First-principles data

## BiScCl6 (space group R-3, #148)
r²SCAN results
ΔHf: -1.7 eV atom⁻¹

## Y2WMoGe2C (space group Cm, #8)
LDA results
remark: doubtful: the average over energy may be far from the value at the Fermi level itself, and can even change the other way
density of electronic states g(E) within roughly 0.2 eV on either side of the Fermi level: 0.285 states/eV per atom